| crystal | symmetry | functional | remark | bulk over shear modulus | longitudinal sound speed [km/s] | transverse sound speed [km/s] | mean sound speed [km/s] | Debye temperature [K] | minimum lattice thermal conductivity [W/(m K)] |
|---|---|---|---|---|---|---|---|---|---|
| RhLa<sub>5</sub>Te<sub>4</sub> | I4/mmm, no. 139 | r²SCAN+rVV10 | metallic, and in good metals electrons carry most of the heat | 2.00 | 3.75 | 2.06 | 2.29 | 214 | 0.43 |
| Sr4BiO6 | R-3c | DFT (r2SCAN) | - | 2.16 | 4.71 | 2.52 | 2.82 | 329 | 0.84 |